First-principles data

r2SCAN+rVV10 predicts that a parallel bilayer of WSi2N4 sliding from AbBcBbA BcCaCcB to AbBcBbA CaAbAaC stacking (at -4% biaxial strain, sites lettered from the bottom, anions in capitals) (remark: not checked against measurements) has a lattice constant (fixed at the monolayer value under this strain) of 2.779 Å, an electrostatic potential step change (top − bottom, in vacuum) of -167.2 mV, a switchable out-of-plane polarization P_2D (half the absolute change in dipole per area) of 0.740 pC/m, an interlayer BE of 27.80 meV/Å^2, a sliding energy barrier of 9.40 meV per unit cell and an areal sliding energy barrier of 1.404 meV/Å^2.